Computed values

Crystal & Symmetry & System & Method & Remark & Result \\
\hline
ordered AlP$_{0.25}$Sb$_{0.75}$ & Pmm2, orthorhombic & - & PBE0 & - & calculated bandgap energy 1.93 eV \\
NbCrS$_4$ & P$\bar{6}$m2, hexagonal & at 6 GPa & rVV10 & doubtful; without LO-TO splitting & highest-frequency Γ mode without LO–TO splitting 450 cm⁻¹ \\
Ni$_2$PdPtGe$_4$ & Pm, monoclinic & - & r2SCAN & - & d$_{min}$(Pt–first shell) 2.410 Å; longest center-to-vertex distance in the Pt coordination polyhedron 2.927 Å \\
SnTiSr$_2$O$_6$ & P4/mbm, tetragonal & - & MACE-MPA-0 (machine-learned potential) & - & energy per atom referenced to the I4/m atomic arrangement 5.109 meV per atom \\
Sc$_2$GaLaO$_6$ & R3, rhombohedral & - & PBE & without LO-TO splitting & highest-frequency Γ mode without LO–TO splitting 637 cm⁻¹ \\
V2Ti2O7 & Ima2 & - & PBE+U & - & largest local spin magnetic moment μ$_{spin}$ 1.930 μB \\
NbTaO$_5$ & Pm, monoclinic & -1% uniaxial strain along [100] & PBEsol & - & cell length a 3.802 Å; b-axis lattice constant 3.858 Å; c lattice constant 6.801 Å; ρ$_{calc}$ 6.119 g/cm^3; average nearest-neighbor distance ⟨d$_{NN}$⟩ 1.922 Å; d$_{min}$(Ta–first shell) 1.929 Å \\
ordered Hf$_{0.5}$Ti$_{0.5}$O$_2$ & P2$_1$, monoclinic & +0.8% biaxial strain in the (001) plane & PET-OMat-S (machine-learned potential) & - & atomic volume 10.9 Å^3/atom \\
lanthanum orthotantalate (LaTaO$_4$) & P2/c, monoclinic & -1% uniaxial strain along [001] & WC & - & calculated bandgap energy 3.80 eV \\
AlGaInAs$_3$ & Imm2, orthorhombic & -1.5% uniaxial strain along [010] & HSE06@PBE & - & calculated bandgap energy 0.93 eV \\
LaBiAl2O6 & P-3m1 & - & r2SCAN & - & atomic volume 13.2 Å^3/atom \\
corundum-type In2O3 & R-3c & +1% biaxial strain in the (10-10) plane, other dimensions held & PBE & - & ⟨σ$_∥$⟩ (tension positive) 3.121 GPa \\
Al$_6$P$_2$As$_3$Sb & Cm, monoclinic & - & HSE06 & - & calculated minimum direct band gap 1.817 eV \\
dinickel silicide (Ni$_2$Si) & Fm$\bar{3}$m, cubic & - & r2SCAN & without LO-TO splitting & highest-frequency Γ mode without LO–TO splitting 405 cm⁻¹ \\
GaAlN2 & P3m1 & +3% biaxial strain in the (0001) plane, other dimensions held & PBEsol & - & average nearest-neighbor distance ⟨d$_{NN}$⟩ 1.943 Å; d$_{min}$(N–first shell) 1.917 Å; longest center-to-vertex distance in the N coordination polyhedron 1.987 Å \\
K3RbNa4Se4 & P-43m & - & PBEsol & - & atomic volume 32.3 Å^3/atom \\